Formula; Space group; Case; Theory; Energy relative to the unstrained cell [meV/atom]; Uniaxial stress, positive in tension [GPa]
InGaScAlO6; R3, No. 146; under uniaxial strain of +1.5% in the [0001] direction; DFT (PBE); 1.579; 3.336